DFT results

PbGe₂Si₅ [R3m, #160] by SevenNet-0 (machine-learned potential) -> V/N 23.6 A^3/atom
Sr3HfSnO7 [I4mm] by MACE-MPA-0 (machine-learned potential) -> V/N 14.8 A^3/atom